## YS2 (space group No. 14), (001) surface plane, 15.4 Å film
optB86b-vdW results
electron affinity: 4.14 eV

## Zn4Cd2S3Se3 (space group No. 8)
PET-MAD-S 1.6 (machine-learned potential) results
Debye temperature ΘD from the average sound velocity: 262.4 K

## La5AuSn2 (space group Pbam), Ge substituting for Sn, 1 in 8
HSE06 results
substitution energy: 0.21 eV

## GaAgV (space group No. 129)
r²SCAN results
unit-cell parameter a: 3.116 Å
c-axis length: 9.358 Å

## ZnAuMgBa (space group No. 160)
mBEEF results
calculated bandgap: 0.00 eV

## ZnBeSe2 (space group No. 26), neutral Se vacancy (site 2 of 2), 32-atom cell, from the pure elements
GAM results
energy of formation: 2.88 eV

## Al4PtSi (space group No. 123), Ga replacing Si, 1 in 4
WC results
density of states within about 0.4 eV of the Fermi energy: 0.291 states/eV per atom

## Fe2CoSe4 (space group No. 12), (010) surface plane, 6.9 Å film
BEEF-vdW results
remark: doubtful: it includes the strain energy of another functional's geometry
surface energy per unit area: 0.60 J m⁻²

## Ag2CaLi2As2 (space group No. 166)
LDA results
remark: doubtful: it includes the strain energy of another functional's geometry
ΔHf: -0.65 eV atom⁻¹

## Nb2ScYGe2 (space group No. 99), neutral H interstitial, 24-atom cell
vdW-DF-cx results
density of states within about 0.4 eV of the Fermi energy: 0.693 states/eV per atom

## Cu2Pt2La3Ge4 (space group No. 71), neutral La self-interstitial, 33-atom cell, from the pure elements
PBEsol results
energy of formation: 2.43 eV

## SnGe3Si (space group No. 8)
r²SCAN results
density of states within about 0.4 eV of the Fermi energy: 0.042 states/eV per atom

## AgScSe2 (space group No. 164)
r²SCAN results
elastic stiffness coefficient c44: 12.54 GPa
Poisson's ratio (Voigt–Reuss–Hill average): 0.358
longitudinal acoustic velocity (polycrystalline average): 4.067 km/s
aggregate shear-wave velocity VS: 1.915 km/s
Debye temperature ΘD from the average sound velocity: 229.7 K

## LiBaSb (space group P4/nmm)
TPSSh results
calculated bandgap: 0.73 eV

## In3ZnAg3 (space group No. 194)
r2SCAN+D3(BJ)-ATM results
ΔHf: 0.02 eV atom⁻¹

## La2OSe2 (space group No. 36)
HISS+SOC results
electron effective mass: 0.56 m_e

## C11b PdTi2
HSE06 results
density of states within about 0.2 eV of the Fermi energy: 0.456 states/eV per atom
average Fermi velocity: 5.683 10⁵ m/s

## MnBiSe2I (space group C2/m), Sb substituting for Bi, 1 in 6
r²SCAN results
remark: not the ground state
total magnetic moment per cell: 30 Bohr magnetons
largest single-site spin moment (m_max): 4.585 Bohr magnetons

## Ru2MnMo2Ta (space group No. 139)
MACE-MPA-0 (machine-learned potential) results
average volume per atom: 14.7 Å^3/atom

## Al4Nb2La (space group No. 139)
r²SCAN results
density of states within about 0.2 eV of the Fermi energy: 0.799 states/eV per atom

## AlCaSi (space group No. 109), Ga replacing Si, 1 in 10
optB88-vdW results
density of states within about 0.4 eV of the Fermi energy: 0.383 states/eV per atom

## PtTa8 (space group No. 139), (100) surface plane, 9.6 Å film
HSE06 results
vacuum work function: 3.79 eV

## Mg2Zn2S3Se (space group Pm), neutral S vacancy (site 3 of 3), 32-atom cell
revPBE0 results
calculated largest Eg near the Fermi energy: 3.786 eV
calculated HOMO-LUMO gap: 3.786 eV

## SnCuSb2 (space group No. 122)
HSE06 results
density of states within about 0.4 eV of the Fermi energy: 0.410 states/eV per atom

## NpSbSe (space group No. 129), As replacing Se, 1 in 8
HISS results
total magnetic moment per cell: 31.01 Bohr magnetons
largest single-site spin moment (m_max): 3.713 Bohr magnetons

## PbO2 (space group No. 62), Ga replacing Pb, 1 in 8
r²SCAN results
unit-cell parameter a: 8.103 Å
lattice parameter b: 3.477 Å
c-axis length: 5.598 Å
mean dopant–neighbour distance over the 7 closest atoms: 2.192 Å
ΔV_atom/V_atom: -1.515 %

## AlGa6P4As3 (space group No. 44)
LDA results
calculated largest Eg near the Fermi energy: 1.231 eV
calculated HOMO-LUMO gap: 1.231 eV

## CrVTa8C8 (space group No. 83)
PBEsol+DMFT results
largest long-lived d-shell local moment in the paramagnetic state: 1.454 Bohr magnetons
largest equal-time local magnetic moment of any d shell: 2.397 Bohr magnetons
mass enhancement m*/m: 1.771

## Sc3NiZn2 (space group Cmmm)
WC results
density of states within about 0.2 eV of the Fermi energy: 0.731 states/eV per atom

## Zn2MgTe3 (space group No. 9)
HSE06 results
minimum distance between any two atoms: 2.659 Å

## ZnRhY, (10-10) film, about 12 Å thick (on the ordered crystal's own axes), with Ir for the outermost Rh
PBEsol results
vacuum work function: 3.16 eV

## Li2Ga2SeTe3 (space group C2)
PBEsol results
mean Ga–neighbor distance (4 nearest neighbors): 2.574 Å